Calculated properties

At the r²SCAN+rVV10 level, bis(ethylbenzene)molybdenum adsorbed on a full inhibitor layer of acetylacetone (enol) (bound by Hacac → C5H7O2* + ½ H2; 2.7 per nm²) on bare W(110) (1.48 nm² cell) shows a shortest H···H distance between the molecule and an inhibitor of 2.21 Å, a Δz of the precursor's Mo from the undisturbed layer's top heavy atom, positive above it of 3.7 Å and a sum of the Bader net atomic charges over the adsorbed molecule of 0.15 e.
At the r²SCAN+rVV10 level, (1-ethyl-1,4-cyclohexadiene)(ethylbenzene)ruthenium adsorbed on a full inhibitor layer of ethanol (bound by EtOH → C2H5O* + ½ H2; 5.7 per nm²), less one molecule per cell, on bare Ru(0001) (1.57 nm² cell) (remark: the inhibitors move aside, over an unknown barrier) shows a shortest H···H distance between the molecule and an inhibitor of 2.09 Å, a Δz of the precursor's Ru from the undisturbed layer's top heavy atom, positive above it of 3.4 Å and a sum of the Bader net atomic charges over the adsorbed molecule of 0.00 e.
According to r²SCAN+rVV10, bis(tert-butylimido)bis(dimethylamido)molybdenum adsorbed on a full inhibitor layer of butanal (bound by butanal → C4H7O* + ½ H2; 5.9 per nm²) on clean (110) facet of Mo (supercell area of 1.54 nm²) has a shortest H···H distance between the molecule and an inhibitor of 2.28 Å, a Δz of the precursor's Mo from the undisturbed layer's top heavy atom, positive above it of 3.2 Å and a sum of the Bader net atomic charges over the adsorbed molecule of 0.01 e.
At the r²SCAN+rVV10 level, Mo(C6H6)2 adsorbed on a full inhibitor layer of acetylacetone (enol) (bound by Hacac → C5H7O2* + ½ H2; 3.4 per nm²), less one molecule per cell, on clean TiN(100) (supercell area of 1.78 nm²) (remark: its electronic state is in doubt) shows a shortest H···H distance between the molecule and an inhibitor of 2.24 Å, a Δz of the precursor's Mo from the undisturbed layer's top heavy atom, positive above it of 3.4 Å and a sum of the Bader net atomic charges over the adsorbed molecule of 0.00 e.
According to r²SCAN+rVV10, bis(ethylcyclopentadienyl)ruthenium adsorbed on a full inhibitor layer of 1-octanethiol (bound by OctSH → C8H17S* + ½ H2; 6.1 per nm²) on clean (111) facet of Cu (supercell area of 1.48 nm²) has a shortest H···H distance between the molecule and an inhibitor of 2.24 Å, a Δz of the precursor's Ru from the undisturbed layer's top heavy atom, positive above it of 4.0 Å and a sum of the Bader net atomic charges over the adsorbed molecule of 0.00 e.
At the r²SCAN+rVV10 level, tetrakis(ethylmethylamido)hafnium adsorbed on a full inhibitor layer of acetylacetone (enol) (bound by Hacac + OH* → C5H7O2* + H2O; 3.3 per nm²) on amorphous HfO₂ surface with an OH density of 6.7 nm⁻² (supercell area of 1.19 nm²) (remark: crowded by its periodic images; one patch of a glass that a learned potential made) shows a shortest H···H distance between the molecule and an inhibitor of 2.29 Å, a Δz of the precursor's Hf from the undisturbed layer's top heavy atom, positive above it of 3.4 Å and a sum of the Bader net atomic charges over the adsorbed molecule of 0.00 e.